DFT results

[rev-vdW-DF2] Sn4AsSeS2 [P2/m]: DOS near E_F (about ±0.4 eV) = 0.379 states/eV per atom
[vdW-DF3-opt2] intermetallic Zr2MoCu [Fm-3m], point defect V(Mo)[0], calculated in a cell of 32 atoms: DOS near E_F (about ±0.4 eV) = 0.789 states/eV per atom
[SCAN] Al2NAs [P3m1], point defect Si(N), 1 of 9 replaced: DOS near E_F (about ±0.4 eV) = 0.111 states/eV per atom
[r²SCAN] LaYSi2 (lanthanum yttrium silicide) [Amm2]: DOS near E_F (about ±0.4 eV) = 0.611 states/eV per atom, Hill-averaged shear modulus G_H = 53.41 GPa, isotropic Young's modulus in the Voigt–Reuss–Hill (VRH) scheme = 130.0 GPa, mixing enthalpy with respect to Cmcm LaSi and Cmcm YSi = 40.62 meV/atom, ν_VRH = 0.217, speed of sound (longitudinal, polycrystalline) = 5.478 km/s
[HSE06] La2RhAs2 [P63/mmc]: DOS near E_F (about ±0.4 eV) = 0.444 states/eV per atom
[PBEsol] intermetallic Ca3MgIn12 [P4/mmm], point defect Mg(Ca)[0] (site 1 of 2), calculated in a cell of 32 atoms: DOS near E_F (about ±0.4 eV) = 0.473 states/eV per atom
[PBEsol] TiTa2W3 [P4/mmm]: DOS near E_F (about ±0.4 eV) = 1.030 states/eV per atom
[PBEsol] Cr3Si (chromium silicide) [Pm-3n], point defect Pd(Cr), 1 of 24 replaced: DOS near E_F (about ±0.4 eV) = 0.766 states/eV per atom
[SCAN] Si2CGe [Cmm2]: DOS near E_F (about ±0.4 eV) = 0.044 states/eV per atom
[r²SCAN+D3(BJ)] 1T-NbS2 [P-3m1], point defect Si(S), 12.5% Si substitution: DOS near E_F (about ±0.4 eV) = 0.474 states/eV per atom
[MS0] intermetallic Ca2Pt4Zn3Ga [P-4m2], point defect V(Ca)[0], calculated in a cell of 30 atoms: DOS near E_F (about ±0.4 eV) = 0.305 states/eV per atom
[PBEsol+D3(BJ)] BaAuAl6 [P4/mmm]: DOS near E_F (about ±0.4 eV) = 0.267 states/eV per atom
[HSE06] PdCuAl2 [P4/mmm], neutral Cu vacancy, 32-atom cell: DOS near E_F (about ±0.4 eV) = 0.175 states/eV per atom
[PBEsol] L12 VPd3, point defect Zr(V), 1 of 8 replaced (remark: not the ground state): DOS near E_F (about ±0.4 eV) = 0.918 states/eV per atom, spin polarization ratio near the Fermi energy = 73.43 %, net spin magnetization integrated over the cell = 8.173 μB, maximum local spin moment = 1.392 μB
[HSEsol] TaNb2Rh3 [P4/mmm], W substituting for Ta, 1 in 4: DOS near E_F (about ±0.4 eV) = 0.614 states/eV per atom
[r²SCAN+rVV10+SOC] intermetallic Sc5Fe2Cu [Fmmm], point defect Au(Cu), 1 of 4 replaced: DOS near E_F (about ±0.4 eV) = 1.057 states/eV per atom